Calculations on Sc2GeO5 (C2/c) with r2SCAN yield a ⟨V_Bader⟩(Sc) of 8.7 Å³, a ⟨V_Bader⟩(Ge) of 7.5 Å³ and a ⟨V_Bader⟩(O) of 15.3 Å³.
With r2SCAN, we obtain for HoKRb2F6 (P2_1/c) a ⟨V_Bader⟩(Rb) of 27.1 Å³, a ⟨V_Bader⟩(K) of 19.1 Å³, a ⟨V_Bader⟩(Ho) of 12.9 Å³ and a ⟨V_Bader⟩(F) of 18.2 Å³.
With r2SCAN+rVV10, we obtain for Cs2TlAgBr4 (Cmcm) a ⟨V_Bader⟩(Cs) of 39.2 Å³, a ⟨V_Bader⟩(Tl) of 32.1 Å³, a ⟨V_Bader⟩(Ag) of 21.4 Å³ and a ⟨V_Bader⟩(Br) of 39.9 Å³.
Calculations on SnInNaCl4 (P2_1/m) with r2SCAN+rVV10 yield a ⟨V_Bader⟩(Na) of 9.8 Å³, a ⟨V_Bader⟩(In) of 33.1 Å³, a ⟨V_Bader⟩(Sn) of 28.0 Å³ and a ⟨V_Bader⟩(Cl) of 34.6 Å³.
With r2SCAN, we obtain for AlMg14CuO16 (Pmmm) a ⟨V_Bader⟩(Cu) of 10.7 Å³, a ⟨V_Bader⟩(Mg) of 4.5 Å³, a ⟨V_Bader⟩(Al) of 3.3 Å³ and a ⟨V_Bader⟩(O) of 13.8 Å³.
Calculations on V12Co (R-3m) with r2SCAN yield a ⟨V_Bader⟩(V) of 13.2 Å³ and a ⟨V_Bader⟩(Co) of 16.1 Å³.
Calculations on NbIrAl (P-62m) with r2SCAN yield a ⟨V_Bader⟩(Nb) of 13.8 Å³, a ⟨V_Bader⟩(Ir) of 25.8 Å³ and a ⟨V_Bader⟩(Al) of 7.2 Å³.
With r2SCAN, we obtain for In5AuRh6 (Cmmm) a ⟨V_Bader⟩(Rh) of 17.4 Å³, a ⟨V_Bader⟩(Au) of 18.1 Å³ and a ⟨V_Bader⟩(In) of 14.6 Å³.
With r2SCAN+rVV10, we obtain for half-Heusler BiPdNd a ⟨V_Bader⟩(Nd) of 20.9 Å³, a ⟨V_Bader⟩(Pd) of 23.3 Å³ and a ⟨V_Bader⟩(Bi) of 33.9 Å³.
Calculations on Bi4Sc2Ca3 (C2/m) with r2SCAN+rVV10 yield a ⟨V_Bader⟩(Ca) of 16.0 Å³, a ⟨V_Bader⟩(Sc) of 14.1 Å³ and a ⟨V_Bader⟩(Bi) of 49.8 Å³.
Calculations on Mn2USi2 (I4/mmm) with r2SCAN yield a ⟨V_Bader⟩(U) of 20.8 Å³, a ⟨V_Bader⟩(Mn) of 13.1 Å³ and a ⟨V_Bader⟩(Si) of 18.1 Å³.
Calculations on Al5Rh6Mg (Immm) with r2SCAN yield a ⟨V_Bader⟩(Mg) of 4.7 Å³, a ⟨V_Bader⟩(Rh) of 21.6 Å³ and a ⟨V_Bader⟩(Al) of 5.2 Å³.
Calculations on Y3K4SbSe8 (R-3m) with r2SCAN+rVV10 yield a ⟨V_Bader⟩(K) of 21.2 Å³, a ⟨V_Bader⟩(Y) of 15.4 Å³, a ⟨V_Bader⟩(Sb) of 22.1 Å³ and a ⟨V_Bader⟩(Se) of 38.1 Å³.
With r2SCAN, we obtain for GaLa4Si3 (Pmm2) a ⟨V_Bader⟩(La) of 26.0 Å³, a ⟨V_Bader⟩(Ga) of 26.0 Å³ and a ⟨V_Bader⟩(Si) of 27.4 Å³.
With r2SCAN, we obtain for Cu3AsS4 (P-43m) a ⟨V_Bader⟩(Cu) of 13.3 Å³, a ⟨V_Bader⟩(As) of 16.4 Å³ and a ⟨V_Bader⟩(S) of 22.3 Å³.
Calculations on C16H18Br2Sn (P2_1) with r2SCAN+rVV10 yield a ⟨V_Bader⟩(Sn) of 18.5 Å³, a ⟨V_Bader⟩(C) of 11.1 Å³, a ⟨V_Bader⟩(H) of 7.0 Å³ and a ⟨V_Bader⟩(Br) of 40.9 Å³.